Crystal  Symmetry  Theory  Remark  Highest Γ-point phonon frequency [cm^-1]
LaFeSn<sub>3</sub>  No. 107  DFT-PBEsol  without LO-TO splitting  284
ZrTiMoPd  No. 216  EAM (force field)  without LO-TO splitting  213
Ta<sub>6</sub>WMo<sub>5</sub>  No. 71  DFT-PBEsol  without LO-TO splitting  239
Ti<sub>3</sub>V<sub>2</sub>N<sub>4</sub>  No. 12  PET-OMat-S (machine-learned potential)  without LO-TO splitting  660
In<sub>2</sub>SnO<sub>5</sub>  No. 63  MACE-MPA-0+D3(BJ) (machine-learned potential)  without LO-TO splitting  710
Cu<sub>5</sub>Al<sub>2</sub>  No. 166  DFT-PBEsol  without LO-TO splitting  318
RuPt<sub>4</sub>Pd<sub>3</sub>  No. 139  DFT-PBEsol  without LO-TO splitting  219
Fr<sub>2</sub>HgF<sub>2</sub>Cl<sub>2</sub>  No. 139  DFT-PBEsol  without LO-TO splitting  257
MnRuCoSn  No. 216  DFT-PBEsol  without LO-TO splitting  227
CaIrO<sub>4</sub>  No. 14  DFT-PBEsol  without LO-TO splitting  754
Ba<sub>5</sub>Mg  No. 123  PET-MAD-S 1.6 (machine-learned potential)  without LO-TO splitting  148
Ru<sub>2</sub>AlSi  No. 123  DFT-PBEsol  without LO-TO splitting  393